Simulation summary

VPO5 [P4/nmm], sheet, 2 layers / r2SCAN meta-GGA / calculated E_gap 1.89 eV
La2Rh2Zn, (001)-oriented film, about 12 Å thick (on the ordered crystal's own axes), with Cu for the outermost Rh / HSE06 hybrid DFT / calculated E_gap 0.00 eV
Cs2Ga2As2O, (110)-oriented film, about 8 Å thick (on the ordered crystal's own axes) / DFT-LDA / calculated E_gap 1.18 eV
Sc2Zn2O5(10-10) surface [P-3m1, no. 164], 8.3 Å film / optPBE-vdW / calculated E_gap 1.84 eV
LuAlSi [Cmcm, no. 63] / HSE06 hybrid DFT / calculated E_gap 0.00 eV
Ba2Ca7Se3Te6 [Cm] / rev-vdW-DF2 / calculated E_gap 1.50 eV
CeRuAsO(100) surface [P4/nmm, no. 129], 4.1 Å film / r2SCAN+SOC / calculated E_gap 0.00 eV
Ba2YS3, (10-10)-oriented film, about 14 Å thick (on the ordered crystal's own axes), with Ca for the outermost Ba / BLYP / calculated E_gap 0.00 eV